First-principles data

crystal; case; theory; remark; added-N to nearest-Sc distance (relaxed) [Å]; distance from the added N to the nearest N (after relaxation) [Å]; added-N to nearest-Al distance (relaxed) [Å]
Pt(111)/w-Al0.67Sc0.33N(0001)/Pt(111) capacitor in short circuit; 8 cation planes thick, ordered alloy with zigzag chains of the rarer cation, fcc Pt strained to fit the film, abrupt single-domain model, polarized from bottom to top, with one added N atom in the layer of cation plane 7 from the bottom, one per 55 Å², neutral cell; r²SCAN+rVV10; not checked against measurements; 2.09; 1.40; 1.83